| compound | symmetry | system | functional | remark | result |
|---|---|---|---|---|---|
| bulk LiF | Fm-3m | etch reaction LiF(s) + 2 NH3(g) → LiF(NH3)2(g) | RPBE//r²SCAN+rVV10 | only r2SCAN+rVV10 has a lab check's verdict | overall reaction energy per atom removed 0.96 eV |
| InGaZnO4 in the amorphous state | - | O atom (bonded to 1 In, 1 Ga and 2 Zn; 3.16 Å from the defect) at an O vacancy holding one H (charge -1; as H on metal; the missing O was bonded to 1 In and 2 Zn; nearest metals Zn at 1.9 Å, In at 2.2 Å, Zn at 2.4 Å, Ga at 3.0 Å and Zn at 3.5 Å) | LAK on r²SCAN geometries | such values missed their lab check; a learned potential made the glass; metals trap two of the electrons, and in HSE06 such forms are almost never as stable as charge +1 | electric quadrupole coupling constant C_Q of the O-17 nucleus -2.50 MHz |